## NbVO5 (P21/m, No. 11)
MACE-MPA-0 (machine-learned potential) results
remark: without LO-TO splitting
highest-frequency Γ mode without LO–TO splitting: 950 1/cm

## HfNbIn (I4mm, No. 107)
DFT-PBEsol results
remark: without LO-TO splitting
highest-frequency Γ mode without LO–TO splitting: 181 1/cm

## Ti4AuC2As (P-6m2, No. 187)
PET-OMat-S (machine-learned potential) results
remark: without LO-TO splitting
highest-frequency Γ mode without LO–TO splitting: 599 1/cm

## Tl2Cu2GeTe4 (Fmm2, No. 42)
MACE-MPA-0 (machine-learned potential) results
remark: without LO-TO splitting
highest-frequency Γ mode without LO–TO splitting: 195 1/cm